| Crystal | System | Theory | Remark | Result |
|---|---|---|---|---|
| Si(111) covered by 1 ML H (one per top Si atom) | etch step (*Si)3SiH + H2(g) → (*Si)2SiH2 + *SiH (H2 breaking the Si-Si back bond), 1.15 nm² surface cell | ωB97M-V//r2SCAN+rVV10 with a CCSD(T) cluster correction | r2SCAN+rVV10 missed its lab check on barriers | Ea from the adsorbed state 3.14 eV; energy of the TS referenced to the separated reactants 3.11 eV; transition-state energy relative to the final state, ETS − EFS 2.28 eV |
| α-cristobalite SiO2(101) with 4.9 single silanols per nm² | reaction O-H* + SiMe3(NMe2) + NH3 → O-SiMe3* + HNMe2 + NH3 (first ligand exchange), 1.63 nm² cell | RPBE//r2SCAN+rVV10 | r2SCAN+rVV10 missed its lab check on barriers; the saddle covers only part of the step | Ea from the adsorbed state 1.05 eV; apparent barrier referenced to separated reactants 0.79 eV; reverse barrier from the adsorbed products 2.00 eV; overall activation energy, largest rise from any state to a later one, with desorption included 1.16 eV |